Computed values

compound & space group & system & method & remark & result \\
\hline
cubic Ta & Im$\bar{3}$m & randomly distributed substitutional Br on Ta sites, N$_{defects}$/N$_{sites}$ = 3.0/100 & LDA on PBEsol geometries & - & density of states at the Fermi level 1.2 states/(eV atom) \\
monoclinic ZrO$_2$ & P2$_1$/c & C interstitial, spin state with total moment 0 μB for defect charge +2 and 1 μB for defect charge +1 & HISS & one charge is never the lowest (negative U); such values missed their lab check & Franck–Condon energy E$_{FC}$ in final charge state +2, from the ground-state geometry of initial charge state +1 1.76 eV; Huang-Rhys parameter for charge state +2, from the relaxed geometry of charge state +1 34; effective phonon frequency ħΩ for charge state +2 in the +2/+1 configuration coordinate diagram 49 meV; Franck–Condon energy E$_{FC}$ in final charge state +1, from the ground-state geometry of initial charge state +2 1.39 eV; Huang-Rhys parameter for charge state +1, from the relaxed geometry of charge state +2 26; effective phonon frequency ħΩ for charge state +1 in the +2/+1 configuration coordinate diagram 50 meV \\
trigonal Ta$_2$N & P$\bar{3}$1m & Y solute, chemical potentials bounded by the elemental phases or spontaneous vacancy formation, competing compounds not considered & DFT-r2SCAN & this method missed its lab check & Ta-rich equilibrium activation enthalpy of diffusion via V_Ta, with its most stable site as the zero of energy 6.15 eV; N-rich equilibrium activation enthalpy of diffusion via V_Ta, with its most stable site as the zero of energy 4.61 eV \\
diamond cubic Si & Fd-3m & S on Si's site next to Te on Si's site, in its lowest form at each charge & DFT-HSE06 & - & ΔE$_f$ (q = 0) at a hydrostatic volume change ΔV/V$_0$ = -1.5% 89 meV; ΔE$_f$ (q = 0) at a hydrostatic volume change ΔV/V$_0$ = +1.5% -91 meV; change in defect formation energy at -2% biaxial strain in the (001) plane, most favorable orientation, charge state 0 -6 meV; E$_{form}$(ε = -1%) − E$_{form}$(ε = 0), uniaxial σ ∥ [110], q = 0, lowest-energy orientation -11 meV \\